Calculated properties

## Cd3GeIn2O8 [Cm], uniaxial strain ε = -1% along [100]
DFT-LDA results
average volume per atom: 13 Å^3/atom